Computed values

Compound & System & Method & Remark & Spectral weight of the unfolded band at the Fermi surface [%] & Projection of the band onto Cd atoms at the Fermi surface [%] & Projected weight of the undoped band on the atom to be replaced, at the Fermi surface [%] \\
\hline
Cd-substituted γ-InSe (R3m, 6.25% Cd on the In site, 1.1×10²¹ cm⁻³) & bulk layered, fixed cell of the undoped crystal (r2SCAN+rVV10), periodic neutral dopants, lower-half site (along z) with 3 Se and 1 In nearest neighbors, 3m site, SOC excluded & TASK on r2SCAN+rVV10 geometries & not checked against measurements; another form is close in energy, and other methods may prefer it & 64 & 8.1 & 1.8 \\